{"formula": "Ni1 Yb1", "sg": "Pnma", "case": "(010) face, 5.8 Å film", "xc": "BEEF-vdW", "remark": "doubtful: it includes the strain energy of another functional's geometry", "surface energy σ [J/m^2]": 1.03}
{"formula": "YTaN2O", "sg": "Pnma", "case": "(100) surface, 5.7 Å film", "xc": "r2SCAN", "surface energy σ [J/m^2]": 1.52}
{"formula": "C3 Ge1 Si3 Sn1", "sg": "Amm2", "case": "(010) face, 10.3 Å film", "xc": "optPBE-vdW", "remark": "doubtful: it includes the strain energy of another functional's geometry", "surface energy σ [J/m^2]": 1.42}
{"formula": "Sn2 Sr1 Zn1", "sg": "P2_1/m", "case": "(010) face, 4.5 Å film", "xc": "r²SCAN+SOC", "remark": "doubtful: it includes the strain energy of another functional's geometry", "surface energy σ [J/m^2]": 0.63}
{"formula": "Bi2 Se1 Te2", "sg": "P2_1/m", "case": "(010) face, 8.7 Å film", "xc": "HSE06", "remark": "doubtful: the cells may differ in a second way, such as a distortion that only some of them made, so their differences needn't come from the stated change", "surface energy σ [J/m^2]": 0.16}
{"formula": "Cu2 Pd1 Y3", "sg": "P4/mmm", "case": "(110) face, 4.9 Å film", "xc": "r2SCAN", "surface energy σ [J/m^2]": 1.08}
{"formula": "LaScPd2", "sg": "P4/mmm", "case": "(110) surface, 7.2 Å film", "xc": "r2SCAN", "surface energy σ [J/m^2]": 0.93}
{"formula": "Co1 Pt5", "sg": "P-62m", "case": "(10-10) face, 16.4 Å film", "xc": "PBEsol", "surface energy σ [J/m^2]": 2.29}
{"formula": "BaAu2Ga2", "sg": "I4/mmm", "case": "(100) surface, 9.1 Å film", "xc": "PET-OMat-S (machine-learned potential)", "surface energy σ [J/m^2]": 0.63}
{"formula": "Ir4 Ni5", "sg": "I4/mmm", "case": "(110) face, 5.5 Å film", "xc": "PBEsol", "surface energy σ [J/m^2]": 2.91}
{"formula": "Al1 Au4 Y5", "sg": "P4/mmm", "case": "(110) face, 10.1 Å film", "xc": "GAM", "remark": "doubtful: it includes the strain energy of another functional's geometry", "surface energy σ [J/m^2]": 1.12}
{"formula": "Ba2 F6 Pb1", "sg": "Immm", "case": "(100) face, 6.4 Å film", "xc": "LDA", "remark": "doubtful: it includes the strain energy of another functional's geometry", "surface energy σ [J/m^2]": 0.65}
{"formula": "Co1 Ru2", "sg": "P-6m2", "case": "(11-20) face, 7.9 Å film", "xc": "PET-OMat-S (machine-learned potential)", "surface energy σ [J/m^2]": 2.87}
{"formula": "Cu2 Ge2 Np1", "sg": "I4/mmm", "case": "(100) face, 6.0 Å film", "xc": "PBEsol", "surface energy σ [J/m^2]": 1.70}
{"formula": "Ni5 P1 Pt6", "sg": "Immm", "case": "(010) face, 10.4 Å film", "xc": "PBEsol", "surface energy σ [J/m^2]": 2.50}
{"formula": "ordered Ge0.5Si0.5O2", "sg": "P-42_1m", "case": "(001) face, 11.2 Å film", "xc": "r2SCAN", "surface energy σ [J/m^2]": 2.76}
{"formula": "V1 W2", "sg": "I4/mmm", "case": "(001) face, 13.9 Å film", "xc": "PBEsol", "surface energy σ [J/m^2]": 4.52}
{"formula": "La3Ti2N6", "sg": "I4/mmm", "case": "(101) surface, 11.6 Å film", "xc": "r²SCAN+SOC", "remark": "doubtful: it includes the strain energy of another functional's geometry", "surface energy σ [J/m^2]": 1.27}
{"formula": "Ca1 Ge1 Sr1", "sg": "P-62m", "case": "(10-10) face, 13.9 Å film", "xc": "r2SCAN", "surface energy σ [J/m^2]": 0.72}
{"formula": "Bi1 I1 Sr2", "sg": "R-3m", "case": "(11-20) face, 7.3 Å film", "xc": "PET-MAD-S 1.6 (machine-learned potential)", "surface energy σ [J/m^2]": 0.61}
{"formula": "Sc2 Te3", "sg": "P2_1/m", "case": "(010) face, 4.1 Å film", "xc": "SevenNet-l3i5 (machine-learned potential)", "surface energy σ [J/m^2]": 0.36}
{"formula": "Co4 Ni3", "sg": "Immm", "case": "(100) face, 4.9 Å film", "xc": "SevenNet-l3i5 (machine-learned potential)", "surface energy σ [J/m^2]": 2.68}
{"formula": "Cu1 Ga1 Hf1 Pd1", "sg": "F-43m", "case": "(110) face, 8.8 Å film", "xc": "LDA", "remark": "doubtful: it includes the strain energy of another functional's geometry", "surface energy σ [J/m^2]": 2.17}
{"formula": "TaV2Fe3", "sg": "P4/mmm", "case": "(110) surface, 9.9 Å film", "xc": "mBEEF", "remark": "doubtful: it includes the strain energy of another functional's geometry", "surface energy σ [J/m^2]": 2.81}
{"formula": "Ag1 Al4 Ge2 Y1", "sg": "R-3m", "case": "(10-10) face, 3.6 Å film", "xc": "LDA", "remark": "doubtful: it includes the strain energy of another functional's geometry", "surface energy σ [J/m^2]": 1.37}
{"formula": "Al1 Pd1 Y4 Zn2", "sg": "R-3m", "case": "(10-10) face, 4.3 Å film", "xc": "HSE06", "remark": "doubtful: it includes the strain energy of another functional's geometry", "surface energy σ [J/m^2]": 1.24}
{"formula": "Cu1 Pt5", "sg": "Cmmm", "case": "(010) face, 5.8 Å film", "xc": "r2SCAN", "surface energy σ [J/m^2]": 1.92}
{"formula": "Ge1 Ti1 Y1", "sg": "I4/mmm", "case": "(100) face, 6.0 Å film", "xc": "HSE06", "remark": "doubtful: it includes the strain energy of another functional's geometry", "surface energy σ [J/m^2]": 1.70}
{"formula": "Li2EuGeS4", "sg": "I-42m", "case": "(100) surface, 9.7 Å film", "xc": "r2SCAN", "surface energy σ [J/m^2]": 0.50}
{"formula": "Ba2 O7 V2", "sg": "C2/m", "case": "(110) face, 6.2 Å film", "xc": "HSE12s", "remark": "doubtful: it includes the strain energy of another functional's geometry", "surface energy σ [J/m^2]": 0.49}
{"formula": "Ca2AsH", "sg": "P4/nmm", "case": "(001) surface, 8.1 Å film", "xc": "r²SCAN+rVV10", "surface energy σ [J/m^2]": 0.71}
{"formula": "Ag2Au2AsF", "sg": "Fdd2", "case": "(010) surface, 10.7 Å film", "xc": "PBEsol", "surface energy σ [J/m^2]": 0.26}